PBEsol run on La2Rh (R-3m), (11-20) surface plane, t_film = 8.5 Å finished: specific surface energy = 1.02 J/m^2
r2SCAN+rVV10 run on HfAgZn (I4mm), (110) surface plane, t_film = 10.8 Å (remark: doubtful: it includes the strain energy of another functional's geometry) finished: specific surface energy = 1.69 J/m^2
HSE06 run on ilmenite-type CaSnO3, (11-20) surface plane, t_film = 11.0 Å finished: calculated lowest direct bandgap = 3.973 eV
r2SCAN run on Pt2PdIn4 (R-3m) finished: lattice constant a = 4.214 angstrom, c = 28.85 angstrom, crystallographic density Dx = 10.73 g/cc, average nearest-neighbor distance ⟨dNN⟩ = 2.733 angstrom, smallest interatomic separation = 2.689 angstrom
optPBE-vdW run on ordered W0.75Mo0.25Ru3 (Pmm2), neutral ruthenium vacancy (V_Ru) (site 2 of 8), 32-atom host supercell finished: mean density of states in a window of roughly ±0.4 eV centred on EF = 0.995 states/eV per atom
MS1 run on Sn2Ge2AsO7 (Cm), two solute atoms far from each other finished: net magnetic moment of the simulation cell (spin only) = 2 μ_B, largest local spin magnetic moment μ_spin = 0.432 μ_B
GLLB-SC run on Mg6STe3Se2 (C2/m) finished: calculated energy gap = 2.68 eV
HSE06 run on SnGe4SSe4 (R3m) finished: ΔEf = -0.21 eV per atom
r2SCAN run on Sc4Al3N7 (Cm), neutral nitrogen vacancy (V_N) (site 5 of 7), vs. pure elements, 42 atoms/cell finished: formation enthalpy = 4.24 eV
r2SCAN+SOC run on hcp Ag, substitutional tantalum atom (Ta_Ag), 1 of 36 replaced (remark: doubtful: it includes the strain energy of another functional's geometry) finished: substitutional energy = 2.34 eV
BLYP run on NbPd (P4/mmm) finished: mean density of states in a window of roughly ±0.2 eV centred on EF = 0.837 states/eV per atom, mean carrier speed at the Fermi energy = 4.942 10⁵ m/s
HSE06 run on Tl2Pb2Se3 (P-1), antimony atom occupying a lead lattice site (Sb_Pb), 1 of 8 replaced (remark: doubtful: it includes the strain energy of another functional's geometry) finished: substitutional energy = 1.43 eV
HSE06 run on Cd5Zn2S4Se3 (R3m) finished: lattice constant a = 4.135 angstrom, c = 71.74 angstrom
HSE06 run on Hf4RuRh3 (I4/mmm), (100) surface plane, t_film = 4.5 Å (remark: doubtful: it includes the strain energy of another functional's geometry) finished: specific surface energy = 1.72 J/m^2
PBEsol run on Ti2Ta2Zn (Fmmm), (010) surface plane, t_film = 6.5 Å finished: mean density of states in a window of roughly ±0.2 eV centred on EF = 1.458 states/eV per atom
HSE06 run on InGa2Al2Sb5 (Cm), (010) surface plane, t_film = 6.6 Å finished: average nearest-neighbor distance ⟨dNN⟩ = 2.671 angstrom, height difference between the highest and lowest nuclei in the film = 5.129 angstrom, smallest interatomic separation = 2.638 angstrom
rev-vdW-DF2 run on Hf4S4Te3Se, 2D slab finished: VBM depth below vacuum = 5.21 eV
HSE06 run on ZrW2O8 (Pmn21), Se substituting for O (site 4 of 6), 1 in 32 finished: substitutional energy = 2.98 eV
r2SCAN run on ordered Ta0.375Nb0.625P (Cm), bismuth atom occupying a phosphorus lattice site (Bi_P) (site 4 of 8), 1 of 16 replaced finished: mean density of states in a window of roughly ±0.4 eV centred on EF = 0.217 states/eV per atom
r2SCAN run on Cu3Sn (P6_3/mmc), cobalt atom occupying a tin lattice site (Co_Sn), 1 of 6 replaced finished: mean density of states in a window of roughly ±0.4 eV centred on EF = 0.295 states/eV per atom, spin polarization around the Fermi energy = -5.47 %, net magnetic moment of the simulation cell (spin only) = 2.034 μ_B, largest local spin magnetic moment μ_spin = 1.955 μ_B
HSE03+SOC run on TaNbMoP3 (Cm), (010) surface, 8.2 Å film (remark: doubtful: it includes the strain energy of another functional's geometry) finished: specific surface energy = 2.65 J/m^2
r2SCAN run on Sc4RhPd2Au (R-3m), (10-10) surface plane, t_film = 4.0 Å finished: work function Φ = 3.24 eV
PET-OMat-S (machine-learned potential) run on trirutile MgBi2O6, (001) surface plane, t_film = 19.6 Å finished: specific surface energy = 1.51 J/m^2
PBEsol+DMFT run on high-temperature Ru2Ge3, sulfur atom occupying a germanium lattice site (S_Ge) (5-fold site), 1 of 24 replaced finished: largest long-lived d-shell local moment in the paramagnetic state = 0.159 μ_B, largest equal-time local magnetic moment of any d shell = 1.480 μ_B
LDA run on Ba2GeBi2 (C2/m), (010) surface plane, t_film = 9.2 Å (remark: doubtful: it includes the strain energy of another functional's geometry) finished: specific surface energy = 0.63 J/m^2
PET-OMAD-S+D3(BJ) (machine-learned potential) run on Ba2BiNbO6 (C2/m), tin atom occupying a bismuth lattice site (Sn_Bi), 1 of 4 replaced finished: substitutional energy = -0.89 eV
PBEsol run on Ga5NP4 (Imm2), (100) surface plane, t_film = 3.7 Å finished: VBM depth below vacuum = 5.80 eV
LDA run on Ti2ZrS3Se3 (R3) finished: mean density of states in a window of roughly ±0.4 eV centred on EF = 0.292 states/eV per atom
DD-r2SCANH run on Rb3OI (P63/mmc), neutral I vacancy, 30-atom cell finished: calculated largest Eg near the Fermi energy = 1.348 eV, calculated ε(lowest unoccupied) − ε(highest occupied) = 1.319 eV, net magnetic moment of the simulation cell (spin only) = 1 μ_B, largest local spin magnetic moment μ_spin = 0.006 μ_B
HSE06+D3 run on Ca2PbBr6 (C2/m), sheet, 2 layers finished: VBM depth below vacuum = 7.65 eV
r2SCAN+SOC run on Sr5Ga2 (C2/c) finished: mean density of states in a window of roughly ±0.4 eV centred on EF = 0.955 states/eV per atom
SevenNet-0 (machine-learned potential) run on CuAu-type CuInS2, gallium atom occupying an indium lattice site (Ga_In), 1 of 8 replaced finished: substitutional energy = -0.30 eV